Computed values

| Compound | Symmetry | Case | Theory | Remark | Result |
|---|---|---|---|---|---|
| pristine cobalt (0001) substrate | - | surface Co atom (bonded to 9 Co, and to Ga of the adsorbate; level with the adsorbate-free surface's top heavy atom; one of 3 alike) beside reacted GaEt3 (split into C4H10Ga (on Co) and C2H5 (on Co)), areal coverage of 1.19 per square nanometer | r2SCAN on r2SCAN+rVV10 geometries | other products may be lower | net Bader charge of the cobalt atom in the ground state -0.07 e; atoms-in-molecules (AIM) charge on Co with the core vacancy present and its charge counted -0.16 e; Co local magnetic moment (spin part, ground state) 1.79 μ_B; site-resolved Co spin moment after core-hole creation 0.48 μ_B |
| (111)-oriented CoSi2 with a bare surface ending in the atomic planes Si, Co, Si | - | surface Co atom (bonded to 7 Si, and to Cl of the adsorbate; 0.5 Å below the adsorbate-free surface's top heavy atom) beside reacted WCl5 (split into Cl2W (on Co and Si), 2 × Cl (on Si) and Cl (on Co and Si)), areal coverage of 0.91 per square nanometer | r2SCAN on r2SCAN+rVV10 geometries | other products may be lower | net Bader charge of the cobalt atom in the ground state -0.84 e; atoms-in-molecules (AIM) charge on Co with the core vacancy present and its charge counted -0.57 e |
| silver (Ag) | Fm-3m | Co substituting for Ag at an intrinsic stacking fault (ISF) on (111) | r²SCAN | - | net atomic charge of Co from Bader analysis, site nearest the fault plane 0.31 e; d_NN(Co), site closest to fault plane 2.84 Å; Bader charge of Co far from the fault 0.32 e; nearest-neighbor distance of Co far from the fault 2.857 Å; relaxation volume Ω_rel in the bulk-like region distant from the fault -4.4 Å³ |
| single Co adatom on free-standing pristine monolayer h-BN under 4% biaxial tensile strain | - | adatom at its binding site | r2SCAN+rVV10 | - | Bader charge of Co 0.14 e; Hirshfeld-partitioned spin magnetization on Co 2.78 μ_B; total spin moment of the cell 3 μ_B; minimum Co–B distance 2.30 Å; minimum Co–N distance 2.31 Å |
| an extra Co atom in fluorosilicate glass (SiOF) with 7% F | - | charge 0, mean over cells | r²SCAN | the glass is a bond-switching model | Bader charge of cobalt (Co) at the saddle point of the diffusion hop 0.31 e; net spin moment at the transition state of migration 2.3 μ_B; minimum Co–neighbour separation at the saddle point of the migration path 2.15 Å; elastic strain energy of the glass network at the migration transition state 0.95 eV |
| titanium carbide (TiC) | Fm-3m | Co_i migration | r²SCAN | - | cobalt Bader net charge in the minimum-energy state 0.26 e; Co magnetic moment in the lowest-energy configuration 1.20 μ_B; relaxation volume in the lowest-energy state 17.1 Å³; shortest Co-C distance in the lowest-energy state 1.91 Å; shortest Co-Ti distance in the lowest-energy state 2.18 Å |
| amorphous SiO2 bearing 4.1 OH groups per square nanometer | - | Co atom (in a molecule with no bond to the surface; bonded to 7 C) of intact adsorbed CoCp(CO)2, areal coverage of 0.69 per square nanometer | r2SCAN on r2SCAN+rVV10 geometries | one small patch, and a learned potential made the glass; the surface is metastable, as it has a lower form | net Bader charge of the cobalt atom in the ground state 0.56 e; atoms-in-molecules (AIM) charge on Co with the core vacancy present and its charge counted 0.46 e; increase in the adsorbate's Bader electron population with the core hole (an overestimate of the charge transfer) 0.07 |
| tungsten disilicide (WSi2) | I4/mmm | Co_i migration | r²SCAN | - | cobalt Bader net charge in the minimum-energy state -2.51 e; Co magnetic moment in the lowest-energy configuration 0.0 μ_B; relaxation volume in the lowest-energy state 15.9 Å³; shortest Co-Si distance in the lowest-energy state 2.03 Å; shortest Co-W distance in the lowest-energy state 2.60 Å |
| Rh | Fm-3m | Co migration by the vacancy mechanism, on Rh's site, paired with a vacancy of Rh | r²SCAN | - | net Bader charge of the Co atom in the transition state 0.45 e; transition-state cobalt magnetic moment 2.14 μ_B; saddle-point relaxation volume -4.2 Å³; shortest Co-Rh interatomic distance at the saddle point 2.36 Å |
| Ti2AlC | P63/mmc | Co substituting for Al (Co_Al) | r²SCAN | - | Bader charge on Co -1.07 e; magnetic moment on the Co atom 1.83 μ_B; trace of the relaxation volume tensor -2.9 Å³; minimum Co-Ti distance 2.83 Å; minimum Co-Al distance 2.92 Å |
| NiAl | Pm-3m | Co migration by the vacancy mechanism, on Al's site, paired with a vacancy of Al | r²SCAN | - | cobalt Bader net charge in the minimum-energy state 0.15 e; Co magnetic moment in the lowest-energy configuration 1.94 μ_B; relaxation volume in the lowest-energy state -7.5 Å³; shortest Co-Ni distance in the lowest-energy state 2.41 Å; shortest Co-Al distance in the lowest-energy state 2.84 Å |
| molybdenum phosphide (MoP) | P-6m2 | Co substituting for P (Co_P) | r²SCAN | - | Bader charge on Co -0.12 e; magnetic moment on the Co atom 1.88 μ_B; trace of the relaxation volume tensor 1.5 Å³; minimum Co-Mo distance 2.51 Å; minimum Co-P distance 3.11 Å |
| single cobalt atom on free-standing graphene with a triple vacancy | - | adatom at its binding site | r2SCAN+rVV10 | - | Bader charge of Co 0.91 e; Hirshfeld-partitioned spin magnetization on Co 1.62 μ_B; total spin moment of the cell 1 μ_B; minimum Co–C distance 1.81 Å |
| IrAl | Pm-3m | Co on Ir's site at the antiphase boundary on (110), with a shift of 1/2[1-11], after sliding sideways from the ideal structure | r²SCAN | - | net atomic charge of Co from Bader analysis, site nearest the fault plane -1.06 e; d_NN(Co), site closest to fault plane 2.507 Å; Bader charge of Co far from the fault -0.95 e; nearest-neighbor distance of Co far from the fault 2.531 Å; relaxation volume Ω_rel in the bulk-like region distant from the fault -2.9 Å³ |
| tungsten mononitride (WN) | Pm-3m | Co_i migration | r²SCAN | - | net Bader charge of the Co atom in the transition state 0.47 e; transition-state cobalt magnetic moment 1.57 μ_B; saddle-point relaxation volume 10.0 Å³; shortest Co-N interatomic distance at the saddle point 2.00 Å; shortest Co-W interatomic distance at the saddle point 2.50 Å |